Formula & Symmetry & Case & Method & Remark & Result \\
\hline
gas-phase ion-pair formation e⁻ + P(NH2)(OtBu)2 → P(NH2)(OtBu)⁺ + OtBu⁻ + e⁻ & - & - & r2SCAN-D4//ωB97X-D3(BJ) & not checked against measurements & thermochemical threshold energy at 0 K 7.81 eV \\
bilayer MoSSe along the AbA BcB → AbA CaC sliding path (bottom layer Se-Mo-S, top layer S-Mo-Se, read upward) & - & biaxially strained by -4%, stacking written from the bottom layer up, anion sites capitalized & r2SCAN+rVV10 & not checked against measurements & lattice constant (fixed at the lone layer's with this strain) 3.106 Å; magnitude of the electrostatic potential step across a lone MoSSe layer on this lattice 0.776 V; change in the electrostatic potential step (vacuum above minus below) 108.9 mV; switchable 2D polarization (half the magnitude of the change in the vertical dipole per area) 0.482 pC/m; interlayer binding energy 22.61 meV/Å²; sliding barrier 13.54 meV per unit cell \\
Al(C₂H₅)₃* + ZrCl₄* → Al(C₂H₅)₃Cl* + ZrCl₃* on the Al-terminated D023 ZrAl₃(110) surface & - & - & optB88-vdW//rev-vdW-DF2 & the same calculation in rev-vdW-DF2 missed its lab check; further bonds break past the saddle & activation barrier from the separately adsorbed reactants 1.36 eV \\
Ba/Mo-codoped ZrO₂ in the antipolar Pbca phase, 6.25 cation% Ba and 6.25 cation% Mo & - & zero stress, one Zr₂₈Ba₂Mo₂O₆₄ special quasirandom structure (SQS) & DFT-PBEsol & not checked against measurements; the monoclinic phase is strongly distorted & energy relative to the monoclinic phase 21.8 meV per formula unit \\
rutile titania & - & Mo atom occupying a Ti lattice site, M_tot = 1 μ_B at q = +1, M_tot = 2 μ_B at q = 0 & DD-r2SCAN & depends on the cell's size; the host also self-traps holes; such barriers missed their lab check, and real ones can be far lower & classical capture barrier from the configuration-coordinate curves (hole capture at charge 0) 1.20 eV; Marcus capture barrier (hole capture at charge 0) 0.81 eV \\
amorphous In-Ga-Zn oxide (In:Ga:Zn = 1:2:1) & - & Ga atom (bonded to 4 O; 3.84 Å from the defect) at an O vacancy (charge 0; the missing O was bonded to 1 In and 2 Ga; nearest metals Ga at 1.5 Å, Ga at 1.8 Å, In at 2.9 Å, In at 2.9 Å and Zn at 3.2 Å) & HSE06 on r2SCAN geometries & such values missed their lab check; a learned potential made the glass & quadrupole coupling C_Q of ⁷¹Ga 31.6 MHz \\
amorphous InGaZnO_x (In/Ga/Zn molar ratio 2/3/1) & - & Ga atom (bonded to 4 O; 3.49 Å from the defect) at an O vacancy (charge 0; the missing O was bonded to 1 In and 2 Ga; nearest metals Ga at 1.7 Å, Ga at 1.8 Å, In at 2.6 Å, In at 3.2 Å and Zn at 3.5 Å) & DFT (r2SCAN) & such values missed their lab check; a learned potential made the glass & quadrupole coupling C_Q of ⁷¹Ga 27.1 MHz; field-gradient asymmetry η 0.62 \\
an extra Co atom in amorphous SiOₓ with x = 1.5 & - & mean over cells' lowest sites & r2SCAN+rVV10 on r2SCAN geometries & not checked against measurements; the glass is a bond-switching model; inside a band & transition level above valence band (+2/+1) -0.70 eV \\
adsorbed Fe cluster of size n = 5 on Mo(110) & - & most stable configuration found, no reaction with the surface & r2SCAN+rVV10 & this method missed its lab check & binding energy per atom against isolated adatoms (positive if bound) 0.31 eV; energy to detach one atom as an isolated adatom 0.40 eV; energy per atom relative to the bulk metal 0.35 eV; binding energy per atom against free atoms (positive if bound) 4.54 eV; energy to split into adsorbed clusters of 3 and 2 atoms 0.56 eV \\
splitting of surface-bound CH₃CH₂OH into surface-bound CH₂CH₂OH and H on the ruthenium (0001) surface already carrying 1.9 cyclopentadienyl ligands per square nanometer & - & 1.59 nm² surface supercell & rev-vdW-DF2 & this method missed its lab check on clean surfaces' barriers; the clean surface's cell may differ in width & energy of the transition state less that on the clean surface, both relative to the gas 0.29 eV \\
intermediate of the gas-phase ligand exchange Co(Me-amd)2 + Zn(C2H5)2 → Co(Me-amd)(C2H5) + Zn(Me-amd)(C2H5) & - & quartet, with both the old and the new bonds; Me-amd: N,N'-dimethylacetamidinate & ωB97X-D3(BJ) & - & Co-N distance (bond that the reaction breaks) 1.95 Å; Co-N Mayer bond order (bond that the reaction breaks) 0.63; Zn-C distance (bond that the reaction breaks) 2.29 Å; Zn-C Mayer bond order (bond that the reaction breaks) 0.40; Co-C distance (bond that the reaction forms) 2.12 Å; Co-C Mayer bond order (bond that the reaction forms) 0.62 \\
a-In-Ga-O (cation ratio In:Ga = 1:1) & - & O atom (bonded to 3 In; 3.59 Å from the defect) at interstitial H (charge -1; as a hydroxyl; nearest metals Ga at 2.3 Å, Ga at 2.5 Å, In at 2.5 Å, In at 3.2 Å and In at 3.2 Å) & DFT (r2SCAN) & not checked against measurements; a learned potential made the glass; metals trap two of the electrons, and in HSE06 such forms are almost never as stable as charge +1; includes a lasting rearrangement of the glass; without the cell's charged background, about 0.2 eV higher per unit of positive charge; with the core hole its sign may differ & initial-state O 1s binding-energy shift (relative to its element's mean in the defect-free film) -0.37 eV; initial-state O 1s binding-energy shift (relative to the same atom without the defect) -0.19 eV \\
fluorinated monoclinic HfO2(001), with 7.6 bridging F per nm², then modified (added HF: 5.7 per nm²) & - & recoil ejection of H2O from the surface, surface-normal impulse toward the vacuum on all of H₂O, linked to the slab by 1 O–Hf bond, its O located 0.31 Å below the uppermost atom, 1.06 nm² cell at 0 K & r2SCAN molecular dynamics & not checked against measurements & outward kinetic energy left to the H2O once it has escaped (estimated after a recoil of 1.658 eV) 0.14 eV; outward kinetic energy left to the H2O once it has escaped (estimated after a recoil of 2.764 eV) 1.21 eV \\
boron nitride (BN) & F-43m & Mn atom occupying a B lattice site, charge -1, spin 5/2, about Td symmetry, nucleus: Mn with 4 N at 1.86 Å, part of the defect and with the most spin & hybrid DFT (HSE06) & not checked against measurements & quadrupole coupling eQVzz/h of ⁵⁵Mn 0.00 MHz \\
clean (100) surface of copper & - & surface Cu atom (bonded to 8 Cu, and to N of the adsorbate; 0.3 Å above the adsorbate-free surface's top heavy atom) beside intact adsorbed HfCp(NMe2)3, 0.99 nm⁻² coverage & r2SCAN+rVV10 & - & shortest bond length Cu-Cu 2.51 Å; longest bond length Cu-Cu 2.70 Å; bond length Cu-N (to the adsorbate) 2.28 Å \\
P-4m2 InAlP₂ with 6.8×10²⁰ C atoms/cm³ occupying 6.25% of the Al positions & - & long-range-ordered alloy, q = 0 dopant with periodic images, r2SCAN lattice of the undoped host, site point group m, no SOC & DFT (r2SCAN) & not checked against measurements; another form is close in energy, and other methods may prefer it & calculated mean energy of the second-lowest majority-spin impurity band in the gap (above the valence band edge) 1.74 eV; calculated bottom of the second-lowest majority-spin impurity band in the gap (above the valence band edge) 1.56 eV; calculated top of the second-lowest majority-spin impurity band in the gap (above the valence band edge) 1.88 eV; filling of the second-lowest majority-spin impurity band in the gap 0.0 %; share on C of the second-lowest majority-spin impurity band in the gap 13 %; share on C's neighbors of the second-lowest majority-spin impurity band in the gap 28 % \\
hydroxylated monoclinic ZrO2(001), with 7.5 bridging OH per nm² & - & reaction O-Ti(NMe2)3* + H2O → O-Ti(NMe2)2(OH)* + HNMe2 (co-reactant's ligand exchange; following O-H* + Ti(NMe2)4 → O-Ti(NMe2)3* + HNMe2; the grafted Ti is bonded to two O and one OH of the surface), 1.07 nm² cell & transition-state theory on HSE06-D3(BJ)//r2SCAN+rVV10 & r2SCAN+rVV10 missed its lab check on barriers; a higher saddle may lie on the way; a lower path may exist; the barrier may be largely the molecule's release from another site & log10 of the rate of crossing the barrier in s⁻¹ (from the gas at 1 Torr, per free site, 100 °C) -11.9; log10 of the rate of crossing the barrier in s⁻¹ (from the gas at 1 Torr, per free site, 200 °C) -9.0; log10 of the rate of crossing the barrier in s⁻¹ (from the gas at 1 Torr, per free site, 300 °C) -7.0; log10 of the rate of crossing the barrier in s⁻¹ (from the gas at 1 Torr, per free site, 400 °C) -5.6; log10 of the rate constant of crossing the barrier in s⁻¹ (from the adsorbed state, 100 °C) -10.7; log10 of the rate constant of crossing the barrier in s⁻¹ (from the adsorbed state, 200 °C) -5.7 \\
gaseous Pt(CH3N(CH3)NH)Cl(CO)2 & - & - & ωB97X-D3(BJ) & - & dipole moment 3.72 D \\
Ce-doped InGaZnO₄ (R3m, 11.1% of In sites substituted, 1.4×10²¹ cm⁻³) & - & layered Ga/Zn ordering, periodically repeated neutral impurities, r2SCAN lattice of the pure host crystal, spin-orbit coupling not included & TASK on r2SCAN geometries & not checked against measurements; dopant states pin the Fermi level, so the carrier count is an estimate & Fermi level above the conduction band edge 0.631 eV \\
amorphous In-Zn oxide (In:Zn = 1:1) & - & O atom (bonded to 2 In and 2 Zn; 3.14 Å from the defect) at an O vacancy (charge 0; the missing O was bonded to 2 In and 2 Zn; nearest metals Zn at 1.7 Å, In at 1.8 Å, In at 2.1 Å, Zn at 2.3 Å and Zn at 3.0 Å) & HSE06 on r2SCAN geometries & such values missed their lab check; a learned potential made the glass & quadrupole coupling C_Q of ¹⁷O 1.89 MHz \\
the reactant complex of the gas-phase protolysis ZrCl4 + (CH3)2NNH2 → Zr(CH3N(CH3)NH)Cl3 + HCl & - & singlet & ωB97M-V//ωB97X-D3(BJ) & not checked against measurements & enthalpy at 298 K relative to the separated reactants -108.9 kJ/mol \\
the aqueous cleavage of the Hf-O bond of Hf(OSiH3)2(OH)-OSiH3 (a cluster model of a silicate of Hf) by water & - & 3 further explicit waters, in pure water, hydrolysis & PBE0-D3(BJ)/SMD//B3LYP-D4 & this method missed its lab check; the metal has fewer neighbors than in many solids, so may react far more easily than its film; the metal may hold too few waters; ωB97M-V's barriers on metals are below measured ones; forms with a further bridge, which can be much lower, were left out & Gibbs energy barrier at 25 °C (largest rise from the reactants or any minimum reached first) 50.1 kJ/mol; log10 of the Eyring rate per bond in s⁻¹ (25 °C, in pure water) 4.0 \\
Al(CH3CH(CH2)CH3)3 adsorbed on Al/Sc-terminated Al3Sc(111) precovered with 2.5 CH3CH(CH2)CH3 per nm² & - & 2.03 nm² surface supercell & rev-vdW-DF2 & - & net Bader charge on the adsorbate -0.39 e; work function change on adsorption -0.14 eV; highest harmonic wavenumber of the adsorbate 3019 cm-1 \\
β-gallia & - & Bi atom occupying a Ga lattice site, neutral defects on octahedrally coordinated Ga sites at 1×10²⁰ cm⁻³, orientation-averaged & PBEsol (partly with r2SCAN force constants) + T-matrix and Boltzmann transport & the same calculation in r2SCAN missed its lab check & lattice thermal conductivity at 200 K 15.4 W/(m K); lattice thermal conductivity at 400 K 8.68 W/(m K); lattice thermal conductivity at 600 K 6.19 W/(m K) \\